First-principles data

r²SCAN+rVV10 predicts that a loss peak (mostly the antisymmetric C-H stretch of CH3 bonded to C) in the infrared difference spectrum (after less before, reacting groups only, field normal to the surface, 20 cm-1 line width) of the step O-Hf(NEtMe)(OH)2* + H2O → O-Hf(OH)3* + HNEtMe (earlier: Hf(NEtMe)4 binds at O-H and loses NEtMe as HNEtMe, then H2O replaces the grafted group's NEtMe with OH, releasing HNEtMe (twice)) on α-cristobalite SiO2(101) with 4.9 single silanols per nm² (1.6 nm² cell) (remark: not checked against measurements; the product may have lower forms) has an infrared intensity lost (per cell, as that of one line of the same height) of 29 km/mol.